First-principles data

compound  case  theory  remark  activation barrier from the adsorbed reactant [eV]  energy of the transition state relative to the gas-phase reactant [eV]
the reaction CH2CO* → CH2C* + O* on Rh(100)  -  rev-vdW-DF2  this method missed its lab check  1.19  -1.08
the reaction Ir(hfac)(CO)2* → Ir(CF3C(O)CC(CF3)O)(CO)2* + H* on Ir(211) precovered with 2.2 B per nm²  1.82 nm² cell, hfac: hexafluoroacetylacetonate  RPBE//rev-vdW-DF2  -  2.01  0.39